First-principles data

Ga2In2B2AsSb5 (space group Pmm2) by BEEF-vdW -> density of states within about 0.4 eV of the Fermi level 0.054 states/eV per atom